Task: estimate the DFT-r2SCAN result for an O atom (bonded to 1 In, 1 Ga and 1 Zn at 1.84 to 2.22 Å) in amorphous InGaZnO₄ quenched at 3 K/ps (quenched structure 3, no defects) (remark: such values missed their lab check; a learned potential made the glass).
Answer: ¹⁷O quadrupolar coupling constant C_Q -2.85 MHz and electric-field-gradient (EFG) asymmetry η 0.63

Task: estimate the DFT-r2SCAN result for an O atom (bonded to 1 In and 2 Zn at 1.91 to 2.13 Å) in amorphous multicomponent oxide with In, Ga and Zn cations in a mole ratio of 4:2:3 (quenched structure 4, no defects) (remark: such values missed their lab check; a learned potential made the glass).
Answer: ¹⁷O quadrupolar coupling constant C_Q 4.09 MHz and electric-field-gradient (EFG) asymmetry η 0.86

Q: What does HSE06 on r²SCAN geometries give for an O atom (bonded to 2 In and 1 Ga; 3.90 Å from the defect) at interstitial H (charge +1; as a hydroxyl; nearest metals Zn at 2.4 Å, Zn at 2.5 Å, In at 2.6 Å, Zn at 2.7 Å and Zn at 3.0 Å) in amorphous multicomponent oxide with In, Ga and Zn cations in a mole ratio of 1:3:2 (remark: such values missed their lab check; a learned potential made the glass)?
A: The ¹⁷O quadrupolar coupling constant C_Q is 4.92 MHz.

Q: What does HSE06 on r²SCAN geometries give for an O atom (bonded to 4 In at 2.08 to 2.27 Å) in In₂O₃ in the amorphous state (quenched structure 4, no defects) (remark: such values missed their lab check; a learned potential made the glass)?
A: The ¹⁷O quadrupolar coupling constant C_Q is -3.07 MHz.